Calculated properties

ordered LiIn₀.₅Ga₀.₅Se₂ [I-4], at p = 1.5 GPa by GGA-PBEsol → theoretical energy gap 1.93 eV
LiLuTe2 [R-3m] by GGA-PBEsol → theoretical energy gap 0.80 eV
W2AlNi [Pmm2], on the lattice of W2IrNi by optB88-vdW → theoretical energy gap 0.00 eV
InAu2AsS4 [P1], on the lattice of InAu2AsSe4 by sX-LDA → theoretical energy gap 1.75 eV
Sr5CaAg4Zn2 [C2/m] by HSE03 → theoretical energy gap 0.00 eV
Al1 Cu1 Rh2 [P4/mmm] by PBEsol+SOC → theoretical energy gap 0.00 eV
fluorite-type BaF₂, (110) biaxial strain, ε = +1.6% by LMBJ → theoretical energy gap 9.86 eV; vs experiment: unstrained BaF2 (Fm-3m): band gap = 10.59 eV
K2VBr3F [Immm] by r²SCAN (remark: not the ground state) → theoretical energy gap 1.14 eV